First-principles data

HfPtNiZn in No. 216, neutral V(Pt), 32-atom supercell, referenced to the pure elements | HSE (remark: doubtful: it includes the strain energy of another functional's geometry) | defect formation enthalpy ΔHf: 2.38 eV
InAl5As5Sb in No. 8, neutral In(i), 36-atom supercell, referenced to the pure elements | r²SCAN | defect formation enthalpy ΔHf: 3.27 eV
Ba4MgAg2 in No. 194, neutral Mg(Ag), 42-atom supercell, referenced to the pure elements | GGA-PBEsol | defect formation enthalpy ΔHf: 0.48 eV
Pt2Cu5Ge in No. 55, neutral Cu(Pt), 32-atom supercell, referenced to the pure elements | r²SCAN+SOC (remark: doubtful: it includes the strain energy of another functional's geometry) | defect formation enthalpy ΔHf: 0.89 eV
Nb2Te3 in No. 11, neutral V(Nb) (8-fold site), tellurium-rich, 30 atoms/cell | r²SCAN | defect formation enthalpy ΔHf: -0.18 eV
Zr4SiC2 in No. 11, neutral Si(C), 28-atom supercell, referenced to the pure elements | DFT-LDA (remark: doubtful: it includes the strain energy of another functional's geometry) | defect formation enthalpy ΔHf: 1.15 eV
LiSr3TaO6 in No. 167, neutral V(Sr), 44-atom supercell, referenced to the pure elements | MACE-MPA-0 (machine-learned potential) | defect formation enthalpy ΔHf: 4.85 eV
ordered PbS0.25Se0.75 in No. 123, neutral Se(i), 32-atom supercell, referenced to the pure elements | MACE-MPA-0 (machine-learned potential) | defect formation enthalpy ΔHf: 1.32 eV